Computed values

## HBr on hydroxylated bixbyite Y$_{2}$O$_{3}$(111) with 3.1 bridging OH per nm², coverage 0.52 per nm², reacted: split into Br (on Y) and H (on O), 1 Br-H bond opened
HSE06-D3//r2SCAN+rVV10 results
remark: not checked against measurements; other products may be lower
reactive adsorption energy from the gas (negative if exothermic): -3.18 eV

## SiH3(NMe2) adsorbed on bare RuAl(110), coverage 1.00 per nm², reacted: split into SiC2H7N (on Al and Ru) and 2 × H (on Ru), 2 Si-H bonds opened
r2SCAN+rVV10 results
remark: this method missed its lab check; other products may be lower
reactive adsorption energy from the gas (negative if exothermic): -4.00 eV

## HfCp2Me2 adsorbed on bare α-MoO3(010), coverage 0.77 per nm², reacted: its Hf on 1 O, rearranged, and in the adsorbate 1 Hf-C bond opened and 1 Hf-H and 1 C-C bonds formed
RPBE-D3//r2SCAN+rVV10 results
remark: not checked against measurements; electrons probably enter the slab's conduction band, so it's sensitive to the cell and method; other products may be lower
reactive adsorption energy from the gas (negative if exothermic): -2.88 eV

## HBr on clean hexagonal La$_{2}$O$_{3}$(0001), coverage 0.83 per nm², reacted: split into Br (on La) and H (on O), 1 Br-H bond opened
ωB97M-V//r2SCAN+rVV10 results
remark: not checked against measurements; other products may be lower
reactive adsorption energy from the gas (negative if exothermic): -2.13 eV

## TiN(111) with a full layer of O in place of the next N layer, with adsorbed SF$_{6}$, coverage 1.08 per nm², reacted: split into SF4 (on Ti) and 2 × F (on Ti), 2 S-F bonds opened
r2SCAN+rVV10 results
remark: not checked against measurements; an idealized termination; other products may be lower
reactive adsorption energy from the gas (negative if exothermic): -3.30 eV

## CF2 adsorbed on hydroxylated wurtzite ZnO(0001), with 5.6 bridging OH per nm², coverage 0.92 per nm², reacted: split into CF (on O and Zn) and F (on Zn), 1 C-F bond opened
HSE06-D3//r2SCAN+rVV10 results
remark: not checked against measurements; the slab has an unscreened polarization field; other products may be lower
reactive adsorption energy from the gas (negative if exothermic): -3.84 eV

## HfCp(NMe2)3 adsorbed on Si(100)-(2×1), with one F on each dimer atom, coverage 0.85 per nm², reacted: split into HfC9H17N2F (with F from the surface, unbound) and C2H6N (on Si), 1 Hf-N bond opened
r2SCAN+rVV10 results
remark: not checked against measurements; other products may be lower
reactive adsorption energy from the gas (negative if exothermic): -1.81 eV

## TiCl$_{4}$ adsorbed on the clean Si-Co-Si-terminated CoSi$_{2}$(111) surface, coverage 0.91 per nm², reacted: split into TiCl3 (on Co and Si) and Cl (on Co and Si), 1 Ti-Cl bond opened
rev-vdW-DF2 results
remark: not checked against measurements; other products may be lower
reactive adsorption energy from the gas (negative if exothermic): -1.14 eV

## adsorbed SiH$_{2}$I$_{2}$ on bare Co(0001), coverage 1.19 per nm², reacted: split into SiH (on Co), H (on Co) and 2 × I (on Co), 1 Si-H and 2 I-Si bonds opened
vdW-DF2 results
remark: the same calculation in r2SCAN+rVV10 missed its lab check; other products may be lower
reactive adsorption energy from the gas (negative if exothermic): -2.46 eV

## SiH3(NMe2) adsorbed on fluorinated rutile TiO2(110), with 5.2 terminal F and 5.2 bridging F per nm², coverage 0.87 per nm², reacted: its Si on 2 F, rearranged, and in the adsorbate 1 Si-H bond opened and 1 N-H bond formed
HSE06-D3//r2SCAN+rVV10 results
remark: not checked against measurements; electrons probably enter the slab's conduction band, so it's sensitive to the cell and method; depends on the slab's thickness; the surface is metastable, as it has a lower form; other products may be lower
reactive adsorption energy from the gas (negative if exothermic): -3.02 eV

## HfCl$_{4}$ on clean amorphous Al$_{2}$O$_{3}$, coverage 0.90 per nm², reacted: split into HfCl3 (on Al and O) and Cl (on Al), 1 Hf-Cl bond opened
r2SCAN+rVV10 results
remark: not checked against measurements; one small patch, and a learned potential made the glass; other products may be lower
reactive adsorption energy from the gas (negative if exothermic): -3.25 eV

## WF$_{6}$ on clean AlN(10$\bar{1}$0), coverage 1.08 per nm², reacted: split into WF4 (on Al and N) and 2 × F (on Al), 2 W-F bonds opened
r2SCAN+rVV10 results
remark: not checked against measurements; other products may be lower
reactive adsorption energy from the gas (negative if exothermic): -6.84 eV

## MeSH adsorbed on hydroxylated monoclinic ZrO2(-111), with 4.5 bridging OH per nm², coverage 0.75 per nm², reacted: split into CH3S (on Zr) and H (on O), 1 S-H bond opened
r2SCAN+rVV10 results
remark: not checked against measurements; other products may be lower
reactive adsorption energy from the gas (negative if exothermic): -1.03 eV

## SiH$_{4}$ adsorbed on dehydrated a-SiO$_{2}$ with strained, exposed Si sites and a free OH density of 1.4 nm⁻², coverage 0.69 per nm², reacted: split into SiH3 (on O) and H (on Si), 1 Si-H bond opened
RPBE-D3//r2SCAN+rVV10 results
remark: the same calculation in r2SCAN+rVV10 missed its lab check; one small patch, and a learned potential made the glass; the surface is metastable, as it has a lower form; other products may be lower
reactive adsorption energy from the gas (negative if exothermic): -1.40 eV

## adsorbed HBr on a-Si$_{2}$N$_{2}$O with coverages of 1.7 nm⁻² NH$_{2}$, 3.4 nm⁻² OH and 3.4 nm⁻² NH, coverage 0.85 per nm², reacted: split into Br (unbound) and H (on N), 1 Br-H bond opened
ωB97M-V//r2SCAN+rVV10 results
remark: not checked against measurements; one small patch, and a learned potential made the glass; the surface is metastable, as it has a lower form; other products may be lower
reactive adsorption energy from the gas (negative if exothermic): -1.14 eV

## adsorbed F$_{2}$ on bare W(110), coverage 0.88 per nm², reacted: split into 2 × F (on W), 1 F-F bond opened
rev-vdW-DF2 results
remark: the same calculation in r2SCAN+rVV10 missed its lab check
reactive adsorption energy from the gas (negative if exothermic): -7.86 eV

## CO on hydroxylated bixbyite In$_{2}$O$_{3}$(111) with 3.4 bridging OH per nm², coverage 0.56 per nm², reacted: CHO2 (with OH from the surface, on In)
r2SCAN+rVV10 results
remark: not checked against measurements; other products may be lower
reactive adsorption energy from the gas (negative if exothermic): -0.55 eV

## adsorbed Cl$_{2}$ on bare Cu(111), coverage 1.14 per nm², reacted: split into 2 × Cl (on Cu), 1 Cl-Cl bond opened
RPBE results
remark: the same calculation in r2SCAN+rVV10 missed its lab check
reactive adsorption energy from the gas (negative if exothermic): -3.27 eV

## Cl$_{2}$ adsorbed on Ru(0001)-(2×2)-O with 0.25 ML O in hcp hollows, coverage 0.99 per nm², reacted: split into 2 × Cl (on Ru), 1 Cl-Cl bond opened
r2SCAN+rVV10 results
remark: not checked against measurements; other products may be lower
reactive adsorption energy from the gas (negative if exothermic): -4.58 eV

## otherwise bare RuO$_{2}$(110) surface with adsorbed acetylacetone enol, coverage 0.85 per nm², reacted: split into C5H7O2 (on Ru) and H (on O), 1 O-H bond opened
vdW-DF2 results
remark: the same calculation in r2SCAN+rVV10 missed its lab check; other products may be lower
reactive adsorption energy from the gas (negative if exothermic): -2.27 eV

## SOCl$_{2}$ adsorbed on hydroxylated m-HfO$_{2}$($\bar{1}$11), 2.3 terminal + 2.3 bridging OH nm⁻², coverage 0.76 per nm², reacted: split into SOCl (on Hf and O) and Cl (on Hf), 1 S-Cl bond opened
HSE06-D3//r2SCAN+rVV10 results
remark: not checked against measurements; other products may be lower
reactive adsorption energy from the gas (negative if exothermic): -2.69 eV

## InCl3 adsorbed on bare C54-TiSi2(001), coverage 0.64 per nm², reacted: split into In (on Si) and 3 × Cl (on Ti), 3 In-Cl bonds opened
rev-vdW-DF2 results
remark: not checked against measurements; the thin slab distorts; counts from the monomer, though the vapour can be largely dimers; the surface is metastable, as it has a lower form; other products may be lower
reactive adsorption energy from the gas (negative if exothermic): -5.19 eV

## HfCp2Me2 adsorbed on bare Mo(110), coverage 0.89 per nm², reacted: split into HfC11H13 (on Mo) and CH3 (on Mo), 1 Hf-C and 1 C-H bonds opened and 1 Hf-H bond formed
vdW-DF2 results
remark: the same calculation in r2SCAN+rVV10 missed its lab check; other products may be lower
reactive adsorption energy from the gas (negative if exothermic): -1.51 eV

## SiH(NMe2)3 adsorbed on bare Ni(111), coverage 1.20 per nm², reacted: split into SiC6H18N3 (on Ni) and H (on Ni), 1 Si-H bond opened
r2SCAN+rVV10 results
remark: this method missed its lab check; other products may be lower
reactive adsorption energy from the gas (negative if exothermic): -2.77 eV